Relaxed structures from a DFT study of these cases:
- O on N's site with added H near the interface of Si3N4 on the polar faces of Al0.25Ga0.75N
- O on N's site near the interface of Si3N4 on the polar faces of Al0.25Ga0.75N

They can include metastable forms and reference structures, such as a clean host or a free molecule. Learned potentials proposed many of the starting structures, and made any amorphous part.

A periodic cell (Al20Ga55H22N145OSi50, charge +2), relaxed in r2SCAN:
293
Lattice="11.4786 0 0 -0.4415 11.4701 0 -0.3003 -0.2072 23.7841" pbc="T T T"
H 7.275 10.327 0.022
N 10.196 1.206 0.476
N 0.041 6.635 0.542
N 9.175 4.413 0.68
N 6.988 1.989 0.787
N 3.831 2.721 0.832
N 0.749 3.528 0.836
N 6.089 5.035 0.764
N 2.126 8.902 0.833
N 10.561 9.685 0.82
N 4.304 11.085 0.775
N 8.303 7.375 0.919
N 5.243 8.049 0.904
N 1.637 0.421 0.955
N 3.1 5.811 0.96
N 7.468 10.429 1.009
Ga 8.743 2.505 1.215
Al 0.406 1.687 1.337
Ga 10.14 7.858 1.312
Al 9.249 10.977 1.296
Ga 6.53 0.285 1.403
Ga 3.364 0.9 1.422
Ga 5.684 3.199 1.38
Ga 2.576 4.099 1.442
Ga 10.952 4.878 1.387
Ga 7.833 5.575 1.431
Al 4.767 6.275 1.437
Ga 1.789 7.055 1.358
Al 0.842 10.19 1.395
Ga 6.985 8.637 1.526
Ga 3.902 9.336 1.481
N 8.785 2.527 3.242
N 9.228 10.945 3.236
N 0.363 1.765 3.263
N 5.659 3.329 3.349
N 10.965 4.851 3.31
N 10.101 7.845 3.295
N 0.862 10.079 3.318
N 6.522 0.214 3.362
N 3.492 0.96 3.378
N 2.577 4.061 3.399
N 7.824 5.556 3.367
N 4.827 6.336 3.367
N 1.735 7.119 3.372
N 6.947 8.617 3.447
N 3.896 9.325 3.415
Ga 1.687 0.451 3.888
Ga 10.099 1.268 3.893
Ga 6.992 2.022 3.902
Ga 0.81 3.526 3.945
Ga 9.2 4.295 3.928
Al 3.045 5.833 3.898
Ga 10.554 9.65 3.89
Ga 7.441 10.441 3.929
Ga 3.903 2.759 3.969
Al 6.084 5.061 3.957
Ga -0.026 6.609 3.965
Ga 8.326 7.347 3.953
Al 5.212 8.083 3.997
Al 2.14 8.861 3.981
Ga 4.341 11.149 4.016
N 2.999 5.849 5.84
N 1.693 0.46 5.882
N 10.106 1.267 5.87
N 6.985 1.963 5.89
N 3.894 2.755 5.921
N 0.778 3.553 5.912
N 9.251 4.309 5.893
N 6.106 5.048 5.851
N 8.336 7.37 5.925
N 5.192 8.136 5.886
N 2.163 8.858 5.894
N 10.536 9.654 5.886
N 7.422 10.468 5.908
N -0.031 6.564 5.951
N 4.37 11.133 5.978
Ga 10.119 7.863 6.431
Ga 9.215 10.972 6.37
Al 6.54 0.225 6.513
Ga 3.457 0.969 6.543
Ga 0.403 1.749 6.524
Ga 8.746 2.516 6.479
Ga 5.665 3.263 6.515
Ga 2.575 4.057 6.504
Al 10.98 4.797 6.503
Ga 7.867 5.553 6.472
Ga 4.773 6.321 6.5
Al 1.733 7.101 6.474
Ga 6.963 8.656 6.477
Al 3.895 9.374 6.51
Ga 0.844 10.151 6.529
H 9.007 9.79 8.062
N 6.521 0.225 8.428
N 8.751 2.48 8.432
N 10.984 4.788 8.406
N 7.831 5.548 8.418
N 1.724 7.102 8.371
N 6.955 8.635 8.44
N 3.929 9.331 8.405
N 3.419 1.005 8.513
N 0.409 1.678 8.509
N 5.631 3.285 8.479
N 2.607 4.003 8.474
N 4.828 6.314 8.465
O 10.113 7.917 8.468
N 0.865 10.181 8.52
N 9.186 10.722 8.459
Ga 9.195 4.307 9.028
Al 6.096 5.025 9.049
Ga 0.023 6.54 9.036
Ga 8.237 7.324 9.034
Al 5.211 8.082 9.025
Ga 10.108 1.332 9.119
Ga 6.961 2.004 9.098
Al 3.9 2.758 9.1
Ga 0.855 3.513 9.135
Ga 3.031 5.804 9.089
Ga 2.185 8.848 9.125
Ga 4.289 11.139 9.07
Al 1.738 0.458 9.171
Ga 7.303 10.418 9.161
Ga 10.693 9.756 9.338
N 9.194 4.302 10.94
N 6.13 4.999 10.938
N -0.023 6.644 10.93
N 8.358 7.381 10.909
N 5.215 8.084 10.907
N 10.056 1.264 11.025
N 3.903 2.762 10.996
N 2.961 5.837 11.03
N 4.26 11.048 11.005
N 1.679 0.44 11.081
N 7.035 1.98 11.059
N 0.813 3.481 11.124
N 2.185 8.803 11.082
N 7.416 10.41 11.078
N 10.566 9.748 11.256
Ga 10.965 4.854 11.537
Ga 6.443 0.182 11.621
Al 8.775 2.573 11.583
Ga 5.663 3.229 11.647
Ga 7.857 5.607 11.594
Ga 4.781 6.268 11.565
Ga 10.099 7.881 11.63
Ga 6.976 8.583 11.583
Al 3.937 9.265 11.621
Ga 3.468 0.97 11.72
Al 0.353 1.689 11.658
Al 1.676 7.068 11.685
Ga 2.608 4.051 11.794
Ga 9.109 11.022 11.816
Ga 0.984 10.119 11.925
H 0.188 1.462 13.222
H 3.634 1.101 13.286
N 6.091 0.026 13.441
N 8.961 2.937 13.376
N 10.802 5.198 13.448
N 6.983 8.268 13.449
N 8.083 5.762 13.492
N 5.011 6.107 13.452
N 1.392 7.155 13.543
N 9.992 7.81 13.502
N 4.063 8.692 13.555
N 5.581 3.141 13.731
N 2.954 4.278 13.656
N 9.034 -0.015 13.801
N 1.582 9.831 13.821
H 6.553 3.401 13.944
H -0.009 4.528 13.877
Si 9.158 4.559 13.937
Si 8.395 7.407 14.023
H 4.263 9.623 13.962
Si -0.208 6.837 14.131
Si 5.489 7.614 14.055
Si 4.556 4.657 14.222
H 0.453 2.64 14.309
Si 2.389 8.337 14.327
H 9.334 10.967 14.371
Si 5.63 1.357 14.49
Si 6.963 11.184 14.498
Si 8.857 1.726 14.575
N 0.554 3.394 14.995
Si 2.177 3.9 15.126
Si 0.9 10.607 15.118
N 7.285 1.387 15.155
N 1.531 0.808 15.374
N 10.672 10.649 15.528
N 9.207 4.311 15.6
N 3.38 2.742 15.704
N 8.464 7.851 15.718
N 4.67 0.473 15.779
N 10.11 1.836 15.766
N 5.69 7.656 15.758
N 6.592 10.175 15.791
N 4.711 4.842 15.946
N -0.383 6.788 15.871
Si 10.626 3.457 16.035
N 2.81 8.044 16.005
Si -0.092 0.805 16.146
Si 3.028 1.183 16.147
H 9.027 5.095 16.215
N 1.951 5.257 16.243
Si 7.038 8.587 16.307
N 1.283 10.016 16.747
Si 4.543 3.351 16.848
Si 9.806 7.58 16.759
Si 4.372 7.929 16.756
Si 5.272 10.864 16.792
H 6.446 2.089 16.95
Si 0.503 5.75 17.014
Si 3.441 5.399 17.058
Si -0.369 10.193 17.154
N 4.243 9.577 17.384
N 11.079 4.209 17.472
Si 2.508 9.166 17.461
N 5.703 2.377 17.591
H 6.812 6.044 17.697
N 2.592 1.357 17.79
N 10.296 8.914 17.795
N -0.142 0.311 17.862
N 9.4 6.427 17.945
N 6.853 0.122 18.036
N 4.053 6.705 17.956
N 7.083 8.767 18.014
N 3.49 4.008 18.054
H 2.039 0.618 18.198
N 0.607 6.748 18.444
H 8.74 2.14 18.521
Si 7.928 5.989 18.655
Si 7.373 10.361 18.743
Si 2.67 2.736 18.797
Si 10.063 3.885 18.915
Si 5.916 1.279 19.019
N 9.647 2.204 18.976
N 8.357 4.426 19.201
Si 10.568 6.511 19.231
N 2.107 8.851 19.192
Si 10.361 0.683 19.277
N 8.979 10.671 19.363
Si 10.11 9.296 19.502
Si 6.501 8.124 19.58
Si 4.274 6.279 19.682
N 4.979 -0.064 19.815
N 1.297 3.029 19.827
Si 1.607 7.27 19.798
N 10.932 4.978 19.938
N 3.813 2.304 19.98
N 5.426 4.905 20.023
N 2.565 5.861 20.132
N 7.499 6.862 20.108
N 4.893 7.925 20.13
N 6.402 2.476 20.241
N 9.9 7.77 20.175
N 6.641 9.753 20.18
Si 7.111 4.045 20.297
N 2.141 0.321 20.365
Si 1.716 10.066 20.438
Si 1.13 4.656 20.471
N -0.028 9.889 20.456
Si 4.895 3.372 20.614
Si 3.773 0.743 20.651
Si 4.782 9.735 20.662
Si 1.126 1.597 20.909
N 10.986 0.937 20.998
H -0.389 10.702 20.972
Si 8.695 7.377 21.326
N 0.707 7.374 21.419
H 0.165 8.238 21.376
N 3.137 9.878 21.535
Si 7.261 10.094 21.776
N 8.367 0.285 22.014
N 7.347 4.327 22.038
N 0.778 4.834 22.188
N 9.548 6.034 22.222
N 8.209 8.748 22.189
H 7.556 0.841 22.31
N 4.07 0.946 22.332
N 4.505 3.654 22.271
N 5.532 10.147 22.27
Si 9.805 1.261 22.359
N 1.663 2.295 22.4
N 10.105 3.04 22.379
H 5.469 6.154 22.395
Si -0.161 6.246 22.494
Si 8.957 4.411 22.683
Si 5.762 4.761 22.788
Si 4.048 10.83 22.805
Si 3.42 2.418 22.891
Si 0.368 3.354 22.892
H 1.903 8.675 23.594
H 10.203 9.452 23.579
H 7.948 7.332 23.69
H 4.973 7.903 23.667

A periodic cell (Al20Ga55H22N145OSi50, charge +2), relaxed in r2SCAN:
293
Lattice="11.4786 0 0 -0.4415 11.4701 0 -0.3003 -0.2072 23.7841" pbc="T T T"
H 7.28 10.329 0.025
N 10.193 1.202 0.48
N 0.041 6.629 0.542
N 9.174 4.408 0.679
N 6.987 1.986 0.787
N 3.829 2.715 0.83
N 0.748 3.519 0.836
N 6.089 5.03 0.762
N 2.126 8.896 0.833
N 10.56 9.679 0.83
N 4.301 11.082 0.773
N 8.306 7.372 0.921
N 5.247 8.043 0.901
N 1.632 0.415 0.963
N 3.102 5.802 0.957
N 7.467 10.428 1.014
Ga 8.741 2.5 1.214
Al 0.4 1.681 1.341
Ga 10.143 7.849 1.315
Al 9.248 10.974 1.298
Ga 6.525 0.283 1.401
Ga 3.361 0.897 1.418
Ga 5.681 3.195 1.377
Ga 2.574 4.091 1.441
Ga 10.952 4.868 1.382
Ga 7.832 5.57 1.427
Al 4.768 6.27 1.434
Ga 1.792 7.046 1.352
Al 0.842 10.182 1.4
Ga 6.986 8.633 1.525
Ga 3.905 9.33 1.473
N 8.78 2.52 3.245
N 9.224 10.935 3.249
N 0.349 1.75 3.271
N 5.655 3.324 3.348
N 10.966 4.837 3.304
N 10.107 7.837 3.303
N 0.859 10.065 3.329
N 6.516 0.211 3.362
N 3.483 0.954 3.376
N 2.572 4.05 3.397
N 7.823 5.552 3.363
N 4.829 6.331 3.364
N 1.74 7.106 3.366
N 6.952 8.616 3.449
N 3.902 9.317 3.406
Ga 1.681 0.443 3.89
Ga 10.087 1.257 3.907
Ga 6.986 2.02 3.902
Ga 0.807 3.511 3.949
Ga 9.2 4.292 3.921
Al 3.049 5.82 3.897
Ga 8.327 7.341 3.949
Ga 10.544 9.648 3.877
Ga 7.436 10.441 3.925
Ga 3.899 2.752 3.969
Al 6.084 5.055 3.955
Ga -0.016 6.589 3.957
Al 5.217 8.075 3.996
Al 2.151 8.844 3.973
Ga 4.33 11.141 4.007
N 6.106 5.041 5.848
N 3.011 5.828 5.837
N 1.679 0.443 5.883
N 10.079 1.291 5.88
N 6.977 1.962 5.894
N 3.89 2.745 5.919
N 0.779 3.516 5.915
N 9.252 4.332 5.885
N 0.005 6.5 5.938
N 8.342 7.367 5.919
N 5.212 8.124 5.884
N 2.212 8.82 5.883
N 10.704 9.474 5.876
N 7.346 10.471 5.9
N 4.33 11.126 5.969
Al 6.458 0.24 6.519
Ga 8.72 2.585 6.5
Ga 5.653 3.265 6.524
Ga 2.571 4.043 6.512
Al 10.995 4.761 6.511
Ga 7.856 5.556 6.48
Ga 4.776 6.314 6.505
Al 1.752 7.074 6.476
Ga 10.134 7.726 6.455
Ga 6.972 8.642 6.5
Al 3.917 9.354 6.514
Ga 0.963 10.125 6.548
Ga 3.438 0.972 6.552
Ga 0.394 1.726 6.562
H 10.163 9.978 6.572
Ga 8.844 11.272 6.651
N 6.532 0.217 8.423
N 8.751 2.502 8.443
N 10.985 4.787 8.409
N 7.83 5.553 8.419
N 1.725 7.099 8.369
O 10.106 7.896 8.444
N 6.952 8.63 8.441
N 3.923 9.328 8.405
N 3.416 0.999 8.517
N 0.411 1.692 8.529
N 5.628 3.284 8.483
N 2.608 4.004 8.477
N 4.83 6.316 8.467
N 0.845 10.176 8.514
N 9.19 10.915 8.488
Ga 9.196 4.31 9.042
Ga 0.029 6.535 9.046
Ga 8.236 7.332 9.032
Al 5.21 8.087 9.033
Ga 10.092 1.274 9.145
Ga 6.968 2.002 9.101
Al 3.897 2.755 9.107
Ga 0.853 3.506 9.146
Al 6.098 5.025 9.055
Ga 3.035 5.803 9.094
Ga 2.17 8.848 9.132
Ga 7.385 10.404 9.128
Ga 4.298 11.134 9.075
Al 1.725 0.457 9.178
Ga 10.588 9.782 9.237
N 6.13 5.002 10.941
N -0.023 6.649 10.933
N 8.356 7.387 10.906
N 5.213 8.088 10.911
N 3.901 2.763 11
N 9.193 4.315 10.951
N 2.963 5.841 11.032
N 4.26 11.05 11.006
N 1.677 0.447 11.086
N 10.062 1.296 11.064
N 7.037 1.984 11.06
N 0.816 3.493 11.133
N 2.183 8.805 11.081
N 7.424 10.415 11.059
N 10.548 9.758 11.193
Ga 10.964 4.861 11.546
Ga 6.452 0.179 11.61
Al 8.777 2.584 11.594
Ga 5.664 3.229 11.648
Ga 7.857 5.617 11.598
Ga 4.783 6.272 11.567
Ga 10.099 7.901 11.614
Ga 6.978 8.596 11.578
Al 3.934 9.269 11.624
Ga 3.467 0.97 11.724
Al 0.353 1.703 11.671
Al 1.676 7.071 11.687
Ga 2.608 4.056 11.797
Ga 9.112 11.037 11.803
Ga 0.962 10.12 11.896
H 0.223 1.482 13.239
H 3.65 1.106 13.289
N 6.095 0.025 13.433
N 8.945 2.951 13.389
N 6.982 8.28 13.447
N 10.797 5.207 13.454
N 8.082 5.777 13.496
N 5.012 6.112 13.453
N 1.392 7.156 13.543
N 9.995 7.826 13.491
N 4.06 8.698 13.555
N 5.58 3.144 13.729
N 2.956 4.283 13.658
N 9.031 -0.008 13.802
N 1.569 9.833 13.81
H 6.553 3.399 13.943
H -0.014 4.54 13.884
Si 9.15 4.571 13.946
Si 8.398 7.423 14.017
H 4.261 9.629 13.961
Si -0.211 6.847 14.127
Si 5.489 7.62 14.052
Si 4.557 4.661 14.222
H 0.449 2.649 14.304
Si 2.384 8.344 14.323
H 9.331 10.974 14.37
Si 5.625 1.355 14.48
Si 6.962 11.185 14.494
Si 8.85 1.731 14.577
N 0.552 3.4 14.996
Si 2.175 3.903 15.126
Si 0.894 10.61 15.111
N 7.277 1.387 15.155
N 1.528 0.811 15.374
N 10.668 10.653 15.528
N 9.205 4.324 15.608
N 3.377 2.744 15.705
N 8.467 7.862 15.714
N 4.666 0.472 15.774
N 10.106 1.842 15.768
N 5.69 7.658 15.757
N 6.59 10.177 15.789
N 4.712 4.842 15.947
N -0.383 6.796 15.869
Si 10.623 3.463 16.035
N 2.808 8.049 16.003
Si -0.095 0.81 16.143
Si 3.025 1.184 16.145
H 9.037 5.109 16.224
N 1.951 5.261 16.244
Si 7.037 8.591 16.305
N 1.282 10.02 16.743
Si 4.542 3.351 16.846
Si 9.805 7.587 16.757
Si 4.371 7.931 16.752
Si 5.27 10.866 16.788
H 6.441 2.084 16.945
Si 0.503 5.755 17.011
Si 3.442 5.399 17.057
Si -0.369 10.197 17.151
N 4.242 9.579 17.384
N 11.08 4.213 17.473
Si 2.506 9.169 17.456
N 5.701 2.374 17.589
H 6.81 6.046 17.696
N 2.593 1.356 17.79
N 10.297 8.918 17.796
N -0.143 0.315 17.862
N 9.398 6.433 17.943
N 6.854 0.122 18.035
N 4.053 6.707 17.954
N 7.083 8.768 18.013
N 3.491 4.009 18.055
H 2.037 0.618 18.195
N 0.606 6.751 18.444
H 8.742 2.142 18.516
Si 7.927 5.992 18.652
Si 7.373 10.361 18.741
Si 2.668 2.736 18.794
Si 10.064 3.887 18.913
Si 5.917 1.278 19.016
N 9.645 2.207 18.979
N 8.357 4.428 19.199
Si 10.567 6.513 19.228
N 2.106 8.853 19.19
Si 10.36 0.684 19.275
N 8.979 10.672 19.363
Si 10.111 9.297 19.501
Si 6.5 8.124 19.576
Si 4.273 6.28 19.679
N 4.98 -0.064 19.814
N 1.295 3.029 19.825
Si 1.606 7.271 19.795
N 10.93 4.98 19.939
N 3.809 2.305 19.981
N 5.425 4.906 20.023
N 2.564 5.862 20.132
N 7.498 6.862 20.107
N 4.892 7.925 20.128
N 6.4 2.477 20.239
N 9.9 7.772 20.175
N 6.641 9.753 20.178
Si 7.11 4.045 20.293
N 2.141 0.32 20.364
Si 1.716 10.065 20.436
Si 1.129 4.657 20.469
N -0.028 9.888 20.458
Si 3.773 0.744 20.648
Si 4.894 3.372 20.611
Si 4.781 9.734 20.659
Si 1.126 1.596 20.905
N 10.986 0.937 20.997
H -0.389 10.701 20.974
Si 8.693 7.377 21.325
N 0.706 7.372 21.42
H 0.164 8.237 21.377
N 3.136 9.876 21.534
Si 7.26 10.091 21.775
N 8.366 0.282 22.015
N 7.346 4.325 22.036
N 0.777 4.83 22.188
N 9.546 6.032 22.223
N 8.207 8.746 22.192
H 7.554 0.839 22.307
N 4.07 0.944 22.331
N 4.505 3.652 22.27
N 5.532 10.146 22.27
Si 9.804 1.259 22.355
N 1.663 2.292 22.399
N 10.104 3.036 22.38
H 5.47 6.153 22.396
Si -0.163 6.243 22.491
Si 8.956 4.408 22.68
Si 5.762 4.759 22.784
Si 4.047 10.828 22.801
Si 3.42 2.416 22.888
Si 0.368 3.349 22.89
H 1.898 8.673 23.594
H 10.201 9.448 23.588
H 7.953 7.332 23.693
H 4.981 7.896 23.663

A periodic cell (Al20Ga55H22N145OSi50, charge +2), relaxed in r2SCAN:
293
Lattice="11.4786 0 0 -0.4415 11.4701 0 -0.3003 -0.2072 23.7841" pbc="T T T"
H 7.27 10.334 0.021
N 10.192 1.204 0.478
N 0.037 6.632 0.547
N 9.171 4.408 0.678
N 6.985 1.986 0.783
N 3.827 2.717 0.828
N 0.745 3.522 0.835
N 6.085 5.032 0.76
N 2.12 8.9 0.842
N 10.556 9.681 0.842
N 4.299 11.082 0.772
N 8.304 7.371 0.925
N 5.239 8.044 0.898
N 1.631 0.416 0.973
N 3.097 5.805 0.955
N 7.462 10.429 1.01
Ga 8.738 2.501 1.215
Al 0.398 1.685 1.34
Ga 10.137 7.847 1.314
Al 9.239 10.982 1.29
Ga 6.522 0.285 1.402
Ga 3.364 0.9 1.419
Ga 5.68 3.195 1.376
Ga 2.572 4.093 1.441
Ga 10.947 4.868 1.384
Ga 7.828 5.567 1.427
Al 4.763 6.27 1.433
Ga 1.788 7.047 1.355
Al 0.84 10.187 1.404
Ga 6.979 8.634 1.518
Ga 3.902 9.334 1.476
N 8.78 2.519 3.241
N 9.214 10.941 3.246
N 0.349 1.759 3.266
N 5.655 3.323 3.344
N 10.959 4.845 3.305
N 10.095 7.847 3.325
N 6.514 0.211 3.359
N 3.486 0.956 3.375
N 2.57 4.054 3.396
N 7.819 5.547 3.361
N 4.823 6.33 3.363
N 1.733 7.112 3.369
N 6.94 8.613 3.439
N 3.891 9.321 3.409
N 0.844 10.073 3.351
Ga 10.528 9.66 3.817
Ga 1.683 0.463 3.892
Ga 10.089 1.267 3.916
Ga 6.987 2.018 3.907
Ga 9.195 4.287 3.93
Al 3.044 5.823 3.901
Ga 7.422 10.434 3.933
Ga 3.9 2.756 3.97
Ga 0.805 3.519 3.951
Al 6.078 5.053 3.955
Ga -0.02 6.592 3.964
Ga 8.304 7.335 3.95
Al 5.207 8.075 3.995
Al 2.145 8.846 3.98
Ga 4.333 11.145 4.016
N 6.099 5.037 5.846
N 3 5.837 5.838
N 1.696 0.464 5.879
N 10.092 1.256 5.877
N 6.982 1.957 5.89
N 3.893 2.752 5.918
N 0.777 3.529 5.912
N 9.25 4.307 5.889
N -0.014 6.526 5.94
N 8.317 7.348 5.911
N 5.198 8.123 5.881
N 2.189 8.835 5.886
N 7.379 10.454 5.897
N 10.55 9.606 6.02
N 4.354 11.127 5.974
Ga 10.094 7.734 6.441
Al 6.512 0.226 6.522
Ga 8.739 2.526 6.502
Ga 5.661 3.257 6.524
Ga 2.571 4.047 6.514
Al 10.985 4.766 6.512
Ga 7.852 5.532 6.482
Ga 4.772 6.312 6.507
Al 1.74 7.083 6.484
Ga 6.962 8.641 6.495
Al 3.916 9.36 6.516
Ga 0.969 10.164 6.539
Ga 9.059 11.052 6.521
Ga 3.461 0.978 6.555
Ga 0.39 1.736 6.558
H 10.433 9.762 7.031
N 6.541 0.211 8.425
N 8.756 2.496 8.443
N 10.986 4.788 8.407
N 7.831 5.547 8.418
N 1.722 7.101 8.372
O 10.103 7.883 8.438
N 6.953 8.627 8.436
N 3.923 9.327 8.405
N 3.424 0.998 8.516
N 0.415 1.692 8.524
N 5.631 3.28 8.482
N 2.609 4.004 8.477
N 4.83 6.314 8.466
N 0.844 10.178 8.515
N 9.216 10.893 8.468
Ga 9.197 4.3 9.037
Ga 0.021 6.538 9.044
Ga 8.238 7.328 9.029
Al 5.214 8.087 9.032
Ga 10.086 1.249 9.119
Ga 6.975 1.997 9.097
Al 3.901 2.755 9.106
Ga 0.852 3.505 9.143
Al 6.098 5.022 9.053
Ga 3.033 5.804 9.094
Ga 2.171 8.85 9.133
Ga 7.415 10.409 9.103
Ga 4.311 11.133 9.072
Al 1.731 0.462 9.176
Ga 10.595 9.804 9.294
N 9.196 4.313 10.947
N 6.132 5.001 10.94
N -0.022 6.649 10.933
N 8.359 7.386 10.904
N 5.216 8.087 10.91
N 3.904 2.763 10.999
N 2.964 5.841 11.032
N 7.433 10.413 11.048
N 4.264 11.049 11.004
N 1.682 0.446 11.085
N 10.065 1.289 11.05
N 7.04 1.982 11.058
N 0.817 3.492 11.13
N 2.185 8.806 11.082
N 10.556 9.757 11.227
Ga 10.965 4.859 11.542
Ga 6.459 0.174 11.602
Al 8.783 2.58 11.586
Ga 5.668 3.228 11.645
Ga 7.86 5.615 11.593
Ga 4.785 6.271 11.565
Ga 10.1 7.895 11.619
Ga 6.983 8.598 11.572
Al 3.938 9.269 11.621
Ga 3.473 0.969 11.72
Al 0.351 1.701 11.663
Al 1.677 7.071 11.686
Ga 2.609 4.054 11.795
Ga 9.11 11.042 11.807
Ga 0.972 10.122 11.907
H 0.221 1.481 13.232
H 3.657 1.104 13.287
N 6.099 0.023 13.427
N 8.949 2.947 13.384
N 6.984 8.278 13.444
N 10.799 5.204 13.452
N 8.082 5.774 13.493
N 5.012 6.111 13.453
N 1.393 7.156 13.543
N 9.995 7.821 13.495
N 4.062 8.696 13.554
N 5.581 3.143 13.727
N 2.955 4.282 13.657
N 9.033 -0.009 13.803
N 1.576 9.833 13.815
H 6.553 3.398 13.942
H -0.012 4.536 13.88
Si 9.152 4.567 13.941
Si 8.397 7.418 14.017
Si 5.491 7.619 14.05
H 4.263 9.627 13.959
Si -0.209 6.843 14.127
Si 4.558 4.659 14.22
H 0.45 2.647 14.303
Si 2.387 8.342 14.323
H 9.332 10.973 14.369
Si 5.625 1.353 14.473
Si 6.963 11.185 14.492
Si 8.85 1.73 14.574
N 0.552 3.397 14.997
Si 2.175 3.902 15.124
Si 0.897 10.609 15.113
N 7.277 1.387 15.153
N 1.529 0.81 15.374
N 10.67 10.652 15.528
N 9.205 4.321 15.604
N 3.377 2.744 15.705
N 8.466 7.859 15.714
N 4.666 0.471 15.771
N 10.105 1.84 15.768
N 5.691 7.658 15.755
N 6.591 10.177 15.788
N 4.712 4.842 15.947
N -0.383 6.794 15.87
Si 10.623 3.461 16.034
N 2.809 8.047 16.003
Si -0.095 0.81 16.142
Si 3.027 1.184 16.144
H 9.034 5.107 16.219
N 1.951 5.259 16.244
Si 7.037 8.59 16.303
N 1.282 10.019 16.745
Si 4.542 3.35 16.845
Si 9.805 7.585 16.756
Si 4.372 7.931 16.751
Si 5.271 10.866 16.785
H 6.438 2.082 16.942
Si 0.502 5.753 17.011
Si 3.443 5.399 17.056
Si -0.369 10.197 17.151
N 4.243 9.578 17.384
N 11.078 4.212 17.473
Si 2.508 9.168 17.456
N 5.7 2.373 17.588
H 6.808 6.046 17.698
N 2.594 1.356 17.789
N 10.297 8.917 17.795
N -0.143 0.314 17.861
N 9.398 6.433 17.944
N 6.854 0.122 18.034
N 4.053 6.706 17.954
N 7.083 8.768 18.012
N 3.491 4.009 18.055
H 2.037 0.618 18.194
N 0.605 6.75 18.445
H 8.749 2.141 18.498
Si 7.927 5.992 18.653
Si 7.373 10.361 18.74
Si 2.668 2.737 18.793
Si 10.062 3.887 18.913
Si 5.918 1.277 19.015
N 9.644 2.206 18.977
N 8.356 4.428 19.2
Si 10.566 6.513 19.228
N 2.107 8.852 19.191
Si 10.359 0.684 19.272
N 8.978 10.671 19.363
Si 10.11 9.297 19.5
Si 6.5 8.124 19.575
Si 4.272 6.28 19.678
N 4.979 -0.063 19.815
N 1.294 3.03 19.825
Si 1.606 7.271 19.795
N 10.929 4.98 19.939
N 3.806 2.307 19.983
N 5.425 4.907 20.024
N 2.563 5.862 20.133
N 7.497 6.863 20.108
N 4.892 7.926 20.129
N 6.398 2.477 20.238
N 9.899 7.772 20.176
N 6.641 9.753 20.178
Si 7.108 4.045 20.292
N 2.14 0.32 20.364
Si 1.715 10.065 20.436
Si 1.127 4.658 20.469
N -0.029 9.889 20.457
Si 3.772 0.745 20.648
Si 4.892 3.373 20.61
Si 4.781 9.734 20.658
Si 1.125 1.597 20.904
N 10.984 0.938 20.996
H -0.39 10.702 20.972
Si 8.692 7.378 21.325
N 0.705 7.374 21.422
H 0.163 8.238 21.377
N 3.135 9.876 21.535
Si 7.26 10.092 21.774
N 8.365 0.283 22.015
N 7.345 4.325 22.035
N 0.775 4.832 22.189
N 9.545 6.034 22.225
N 8.208 8.747 22.195
H 7.553 0.84 22.308
N 4.067 0.944 22.331
N 4.503 3.653 22.269
N 5.531 10.146 22.27
Si 9.803 1.26 22.351
N 1.66 2.292 22.399
N 10.102 3.038 22.379
H 5.467 6.155 22.395
Si -0.165 6.244 22.49
Si 8.954 4.409 22.679
Si 5.76 4.76 22.782
Si 4.046 10.828 22.8
Si 3.418 2.417 22.887
Si 0.365 3.351 22.889
H 1.888 8.68 23.603
H 10.203 9.448 23.599
H 7.956 7.329 23.695
H 4.968 7.897 23.66
